Task: estimate the r2SCAN+U result for Mn$_3$SiO$_8$ (P2).
Answer: formation enthalpy -2.08 eV/atom

Task: estimate the PBE result for calcite-type AlBO$_3$.
Answer: G 134.3 GPa and Young's modulus E 330 GPa

Q: What does r2SCAN+rVV10 give for LuCuOTe (P4/nmm)?
A: The formation enthalpy is -1.98 eV/atom.

Q: What does r²SCAN give for K$_4$CuFeS$_4$ (I222)?
A: The formation enthalpy is -1.10 eV/atom.

Experiment gives SiS2 (orthorhombic, Ibam) a density of 2.02 g/cm³.
Q: What does r2SCANh give for tetragonal SiS$_2$?
A: The calculated lowest direct bandgap is 4.32 eV and the mass density is 2.29 g/cm³.

Task: estimate the r2SCAN+U result for CsNa$_2$FeF$_6$ (R$\bar{3}$).
Answer: calculated lowest direct bandgap 4.08 eV

Task: estimate the HSE06 result for VO2(M1) (P21/c).
Answer: max. atomic moment 0.77 Bohr magnetons, saturation magnetization 0.39 T and energy change from FM to the most stable non-FM ordering 9 meV per magnetic atom

Q: What does PBE give for Ba2ZnWO6 (Fm-3m)?
A: The net magnetic moment μ is 0.00 Bohr magnetons per atom.